Computed values

[DFT-PBEsol] Ag2Sb2Te3Se [#139] (remark: doubtful: the cell and its end members may not have kept one structure): mixing energy relative to AgSbTe2 and AgSbSe2 in the P4/mmm structure = 5.364 meV atom⁻¹